DFT results

Within r2SCAN-D4/SMD//B3LYP-D4 with 12 explicit outer waters, the dissociation equilibrium [Sc(C2H7O7P2)(H2O)6]²⁺ ⇄ H⁺ + [Sc(C2H6O7P2)(H2O)5]⁺ + H2O in aqueous medium (ligand, in any protonation state: 1-hydroxyethane-1,1-diphosphonate) (remark: the same calculation in ωB97M-V/SMD missed its lab check; the method's mean absolute error on like measurements is 2.6 log units) is found to have a pKa (25 °C) of -1.4.
Within PBE0-D3(BJ)/SMD//B3LYP-D4 with 12 explicit outer waters, the aqueous equilibrium [ScCl2(H2O)5]⁺ ⇌ [ScCl2(OH)(H2O)3] + H2O + H⁺ (remark: the same calculation in ωB97M-V/SMD missed its lab check; the method's mean absolute error on like measurements is 2.2 log units; a species may have a lower form) is found to have a pKa (25 °C) of 1.9.
Within LC-ωPBE-D3(BJ)/SMD//B3LYP-D4 with no outer waters and a literature proton hydration energy, the solution-phase equilibrium [Ta(C2O4)(OH)4]⁻ ⇄ [TaO(C2O4)(OH)3]²⁻ + H⁺ (solvent: water) (ligand, in any protonation state: oxalate) (remark: the same calculation in ωB97M-V/SMD missed its lab check; the method's mean absolute error on like measurements is 4.1 log units) is found to have a pKa (25 °C) of 8.9.
the reaction [Hf(C6H4O2)2(H2O)3](aq) ⇌ [Hf(C6H4O2)2(OH)(H2O)2]⁻(aq) + H⁺(aq) (ligand, in any protonation state: catecholate) was studied in LC-ωPBE-D3(BJ)/SMD//B3LYP-D4 with no outer waters and a literature proton hydration energy (remark: the same calculation in ωB97M-V/SMD missed its lab check; the method's mean absolute error on like measurements is 4.1 log units), where its pKa (25 °C) equals 4.7.
Within PBE0-D3(BJ)/SMD//B3LYP-D4 with no outer waters and a literature proton hydration energy, the aqueous equilibrium [Y(C5H7O2)(H2O)6]²⁺ ⇌ [Y(C5H7O2)(OH)(H2O)5]⁺ + H⁺ (ligand, in any protonation state: acetylacetonate) (remark: the same calculation in ωB97M-V/SMD missed its lab check; the method's mean absolute error on like measurements is 4.1 log units) is found to have a pKa (25 °C) of 11.3.
Within r2SCAN-D4/SMD//B3LYP-D4 with no outer waters and a literature proton hydration energy, the aqueous equilibrium [Mn(C6H5O2)(H2O)4]⁺ ⇌ [Mn(C6H4O2)(H2O)4] + H⁺ (ligand, in any protonation state: catecholate) (remark: the same calculation in ωB97M-V/SMD missed its lab check; the method's mean absolute error on like measurements is 4.0 log units) is found to have a pKa (25 °C) of 7.8.
Within PBE0-D3(BJ)/SMD//B3LYP-D4 with 12 explicit outer waters, the acid dissociation [Hf(C2O4)2(H2O)4] ⇌ [Hf(C2O4)2(OH)(H2O)2]⁻ + H2O + H⁺ in aqueous solution (ligand, in any protonation state: oxalate) (remark: the same calculation in ωB97M-V/SMD missed its lab check; the method's mean absolute error on like measurements is 2.2 log units) is found to have a pKa (25 °C) of 2.4.
the aqueous equilibrium [Ba(C4H5O6)(H2O)8]⁺ ⇌ [Ba(C4H4O6)(H2O)6] + 2 H2O + H⁺ (ligand, in any protonation state: L-tartrate) was studied in ωB97M-V/SMD//B3LYP-D4 with no outer waters and a literature proton hydration energy (remark: this method missed its lab check; the method's mean absolute error on like measurements is 4.1 log units), where its pKa (25 °C) equals 0.9 and its ΔG°_rxn(25 °C) equals 5.4 kJ/mol.